{"formula": "α-Fe (110) surface", "case": "film 22.0 angstroms in thickness", "xc": "optB88-vdW", "net moment [μB/atom]": 2.28}